According to DFT-HSE06, Mg_W in free-standing monolayer 2H-WSe2 (remark: not checked against measurements) has a neutral-state formation energy with hcp magnesium and body-centred cubic tungsten as the reference phases of 2.83 eV.